First-principles data

Ba₄(CN₂)N₂ [Pnma, No. 62], sulfur at an interstitial site by r2SCAN => ΔM_tot of the cell on adding one S atom 0.00 μ_B
Ca₂GdO₃ [P3̄m1, No. 164], sulfur at an interstitial site by r2SCAN => ΔM_tot of the cell on adding one S atom 0.27 μ_B
Ni4B3 [Pnma], interstitial S by r2SCAN => ΔM_tot of the cell on adding one S atom 0.00 μ_B
Hf₃GaC [Cmcm, No. 63], sulfur at an interstitial site by r2SCAN => ΔM_tot of the cell on adding one S atom 0.00 μ_B
Zr₂TiC₂ [C2/m, No. 12], sulfur at an interstitial site by r2SCAN => ΔM_tot of the cell on adding one S atom 0.00 μ_B
Zr₅NbC₆ [C2/m, No. 12], sulfur at an interstitial site by r2SCAN => ΔM_tot of the cell on adding one S atom 0.00 μ_B
CoNi7Si8 [P-1], interstitial S by r2SCAN => ΔM_tot of the cell on adding one S atom 0.00 μ_B
Y₄Si₃ [I4̄3d, No. 220], sulfur at an interstitial site by r2SCAN => ΔM_tot of the cell on adding one S atom 0.00 μ_B